With PBE0-D3(BJ)//ωB97X-D3(BJ), we obtain for ion-pair dissociation of gaseous Au(CO) into Au⁻ and CO⁺ by electron impact (remark: not checked against measurements) a thermochemical threshold energy at 0 K of 12.68 eV.
With harmonic transition-state theory on rev-vdW-DF2, we obtain for the reaction Ru(dmbd)(CO)2* → Ru(CO)2* + dmbd* on Al-terminated RuAl(100) (dmbd: 2,3-dimethylbutadiene) (remark: this method missed its lab check on barriers; the saddle is mainly another motion than the bond's breaking) a log10 of the forward rate constant in s⁻¹ (200 °C) of 4.6, a log10 of the forward rate constant in s⁻¹ (300 °C) of 6.0, a log10 of the forward rate constant in s⁻¹ (400 °C) of 7.0 and a log10 of the backward rate constant in s⁻¹ (300 °C, per site at unit coverages) of -0.8.